According to r²SCAN, hexagonal pentaniobium trisilicide (101̄2) has a work function of 4.3 eV.